First-principles data

According to r2SCAN, Au2Ca3 in P4/mbm, no. 127 has a N(E_F) of 0.68 per eV per atom. At the r2SCAN level, Cu2ZnAlS4 in I-42m shows a N(E_F) of 0.52 per eV per atom. At the r2SCAN level, PtNi2La in R-3m, no. 166 shows a N(E_F) of 0.86 per eV per atom. According to r2SCAN+rVV10, La3AlC3 in Pmma has a N(E_F) of 0.48 per eV per atom. According to r2SCAN, Sn2Rh8Ti in Immm, no. 71 has a N(E_F) of 0.50 per eV per atom. At the r2SCAN level, ZnRhYGe2 in I-4m2, no. 119 shows a N(E_F) of 0.33 per eV per atom. According to r2SCAN, MoTi2Sc in P4/mmm, no. 123 has a N(E_F) of 0.89 per eV per atom. According to r2SCAN, In3CuY2 in P3m1, no. 156 has a N(E_F) of 0.15 per eV per atom.